First-principles data

[r²SCAN+rVV10] adsorbate-free InAs(110), reaction SbH3(g) → SbH2* + H* (dissociative adsorption; SbH2 goes to the In atom and H to the As atom) at two bonded surface atoms (bare In and bare As), in-plane supercell area 1.57 nm²: d(Sb–In) at the TS (bond formed) = 3.02 angstrom, d(H–As) at the TS (bond formed) = 1.89 angstrom, transition-state interatomic distance of the Sb–H bond broken in the reaction = 2.21 angstrom, lower bound on the TS imaginary frequency = 710 cm⁻¹